Calculated properties

N-doped 4H-SiC (P6₃mc, 1.56% of Si sites substituted, 7.6×10²⁰ cm⁻³), ordered array of neutral impurities on quasi-cubic (k) sites, 4 nearest-neighbor C, pure host's r2SCAN lattice, local symmetry C1h, spin-orbit coupling neglected; TASK on r²SCAN geometries (remark: not checked against measurements; another form is close in energy, and other methods may prefer it); calculated mean energy of the majority-spin N p level in the gap (above the valence band edge): 0.94 eV; calculated bottom of the majority-spin N p level in the gap (above the valence band edge): 0.80 eV; calculated top of the majority-spin N p level in the gap (above the valence band edge): 1.00 eV; electron filling of the majority-spin nitrogen p level in the bandgap: 100 %; share on N of the majority-spin N p level in the gap: 34 %